DFT results

WF6/Ru(10-10), clean surface, non-dissociative adsorption, θ = 1.09 nm⁻² by vdW-DF2 -> min. d(W–Ru), adsorbate W to surface Ru 2.81 angstrom